PBEsol run on TiNi2Cu [P4/mmm, #123] finished: computed band gap = 0.00 eV
HSE06 run on rock-salt SrO [Fm-3m], +1% uniaxial strain along [110], other dimensions held finished: computed band gap = 4.75 eV; vs observed: unstrained SrO (Fm-3m): band gap 6.0 eV
B3LYP run on ordered Sn0.25Ge0.75S0.25Te0.75 [Pm, #6] (remark: doubtful) finished: computed band gap = 0.69 eV
BEEF-vdW run on Ti2Pd2Zn2InAl [P-4m2] finished: computed band gap = 0.00 eV